formula	space group	case	theory	remark	result	experiment
TiTaSbO6	P-1	-	r2SCAN meta-GGA	-	volume 12 Å³/atom	-
ReY8Si7O28	P1	-	r2SCAN meta-GGA	-	formation energy -3.3 eV/atom	-
SnTi2O6 (100)	P42/mnm	on: anion	r2SCAN meta-GGA	-	adsorption energy of H on an anion -0.20 eV	-
AgInS2	Pna21	-	r2SCAN meta-GGA	-	density 4.83 g/cm³; energy above competing phases -31 meV/atom; cohesive energy 3.36 eV/atom	AgInS2 (chalcopyrite, I-42d): density = 5 g/cm³ (low-temperature form)
ZnNi6W	Cmmm	-	r2SCAN meta-GGA	the magnetic order is undecided	magnetic moment 0.1 μB/atom	-
La3AsS3	P213	-	r2SCAN meta-GGA	-	shear modulus 39 GPa; Young's modulus 99 GPa	-
HfBa6O8	Fm-3m	-	r2SCAN meta-GGA	-	calculated band gap 2.8 eV	-
ZrSe3 (001)	P21/m	-	the study of adsorption in HSE06 (starting from r²SCAN+rVV10's structures)	-	adsorption energy of CO by HSE06 0.01 eV	-
AlNb4C3	P63/mmc	-	DFT (PBEsol)	-	density 7.09 g/cm³; energy above competing phases 4 meV/atom; states at Fermi level 0.27 per eV per atom	density = 6.98 g/cm³
V6CoNi	Pm-3	-	r2SCAN meta-GGA	-	shear modulus 110 GPa; Young's modulus 283 GPa	-
TiSr4N4	P-1	anion: N	r2SCAN meta-GGA	-	energy of hydrolysis to NH3 -4.12 eV per H₂O	-
SnTaTi2	Fm-3m	-	r2SCAN meta-GGA	-	density 9.21 g/cm³; energy above competing phases 83 meV/atom; cohesive energy 5.33 eV/atom; states at Fermi level 0.90 per eV per atom	-
Ir7La	Fm-3m	-	r2SCAN meta-GGA	-	formation energy 0.0 eV/atom	-
cubic BN	-	Co incorporated on the B sublattice	the study of a defect (r²SCAN, along one configuration coordinate)	-	width of the defect's emission band at half its height, at 300 K 0.58 eV; defect's Huang-Rhys factor 3.4	-
Ga9Sb8N	P1	-	r2SCAN meta-GGA	-	magnetic moment 0.0 μB/atom	-
PtSi7O16	C2	-	r2SCAN meta-GGA	-	magnetic moment 0.1 μB/atom	-